Simulation summary

formula	space group	system	theory	remark	result
GaAlTe3 (gallium aluminum telluride)	Cc	-	DFT-LDA	-	calculated band gap 0.6 eV
InGa2Te3 (indium gallium telluride)	Cm	-	r2SCAN+rVV10	-	effective mass of electrons 0.21 m_0
dipalladium silicide	P31m	indium dopant on a silicon site (In_Si) (site 2 of 2), 1 in every 9 substituted	DFT (PBEsol)	-	lattice parameter along the a axis 6.552 Å; cell length c 3.434 Å; average of the 9 shortest interatomic distances from the doping site 2.721 Å; lattice volume change on a per-atom basis 2.267 %
MgIrCuAl intermetallic	F-43m	neutral iridium-on-copper antisite defect (Ir_Cu), 32 atoms per supercell, pure elements as reference	PET-MAD-S 1.6 (machine-learned potential)	-	E_form -1.0 eV
FeCo3Pd3 intermetallic	Imm2	(010)-oriented surface, 7.1 Å thick film	HSE06 hybrid DFT	-	WF 4.3 eV
Nb2VSe4	C2/m	-	PBEsol+DMFT	not the ground state	maximum dynamically screened moment of a d shell in the paramagnetic state 2.589 μB; largest instantaneous d-shell moment m_inst 2.854 μB
Al4GaAsSb4(11-20) surface	R3m	8.6 Å thick film	PBEsol+D3(BJ)	-	E_vac − E_VBM 4.8 eV
Sc3Rh2In3 intermetallic	P-62m	tin dopant on an indium site (Sn_In), 1 in every 9 substituted	DFT (PBEsol)	-	density of states N(E) averaged over approximately EF ± 0.4 eV 0.610 states/eV per atom